DFT results

Ag2Cs2SeTe (space group P-6m2, No. 187); r2SCAN; volume: 35.2 Å³ per atom